Simulation summary

formula  symmetry  system  functional  computed band gap [eV]  experimental value
φ-AgIn₂  I4/mcm  -3% equibiaxial strain in (001), other strain components zero  r2SCAN  0.00  unstrained AgIn2 (C16, I4/mcm): band gap = 0 eV (a metal, no gap)